Simulation summary

compound, space group, system, theory, remark, result
theta-copper dialuminide, No. 140, H_i defect, revTPSS, in a cell of 12 atoms, binding energy Eb of one inserted H atom -0.33 eV; ΔV on adding one H atom 5.2 Å3
zinc nitride (Zn3N2), No. 206, H_i defect, r2SCAN meta-GGA, may include the filling of a band, binding energy Eb of one inserted H atom -0.63 eV
In1 Pt5, No. 65, H_i defect, r2SCAN meta-GGA, -, binding energy Eb of one inserted H atom -0.41 eV; ΔV on adding one H atom 4.2 Å3; Δμ_tot of the cell upon incorporation of a single H atom 0.00 μ_B
Mg3 Pt1, No. 185, H_i defect, r2SCAN meta-GGA, -, binding energy Eb of one inserted H atom 0.09 eV; ΔV on adding one H atom 2.6 Å3; Δμ_tot of the cell upon incorporation of a single H atom 0.00 μ_B